At the RPBE//rev-vdW-DF2 level, the decomposition of surface-bound BHOH to surface-bound BOH and hydrogen adatom on Ru(0001) (remark: a bond is so stretched that an adsorbate may be little more than its pieces) shows an energy barrier for the surface reaction from the adsorbed initial state of 0.01 eV. According to r2SCAN+rVV10//rev-vdW-DF2, the reaction MoOF2* → MoOF* + F* on Mo(111) (remark: the same calculation in rev-vdW-DF2 missed its lab check) has an energy barrier for the surface reaction from the adsorbed initial state of 0.32 eV. According to r2SCAN+rVV10//rev-vdW-DF2, Rh(CH2CHCH2)3* dissociation into Rh(CH2CHCH2)2* and CH2CHCH2* on H-precovered Rh(111) (12.7 H/nm²) (cell cross-section 1.57 nm^2) (remark: the same calculation in rev-vdW-DF2 missed its lab check on clean surfaces' barriers; DFT didn't follow the whole path; the slab's lower magnetic state isn't used) has an energy barrier for the surface reaction from the adsorbed initial state of 0.24 eV. According to rev-vdW-DF2, the reaction MoO(OH)Cl2* → MoO2Cl2* + H* on Mo/N-terminated β-Mo2N(001) (remark: this method missed its lab check) has an energy barrier for the surface reaction from the adsorbed initial state of 1.03 eV.